Computed values

| Crystal | Symmetry | Case | Theory | Calculated band gap [eV] | expt. |
|---|---|---|---|---|---|
| MnP-type iridium monosilicide | #62 | uniaxial strain ∥ [010]: +1.5% | vdW-DF2 | 0.00 | - |
| Hg3Be2S5 | R3m | - | HSE | 1.03 | - |
| ScHf2NbO8 | #119 | in the AlHf2NbO8 lattice | AM05 | 2.98 | - |
| InGaPAs | #25 | (001) plane strained biaxially by +0.8% | HSE | 1.09 | - |
| Ga2AlTe4 | Fmm2 | - | GGA-PBEsol | 0.00 | - |
| gupeiite (triiron silicide) | - | - | HSE | 0.00 | band gap 0 eV (metallic, no gap) |
| CdHg3Zn4Se8 | #156 | - | HSE | 0.70 | - |
| Ag3Al5 | #8 | +2% equibiaxial strain in (001), other strain components zero | HSE | 0.00 | - |